At the r²SCAN+rVV10 level, the reaction MeOH → OMe* + H* (dissociative adsorption) on bare siloxane-terminated α-quartz SiO<sub>2</sub>(0001) (1.44 nm² cell) (remark: the saddle covers only part of the step; the saddle may be that of another motion; charges from the smooth valence density) shows a total Bader charge of the atoms that came from the gas (at the transition state) of -0.09 e.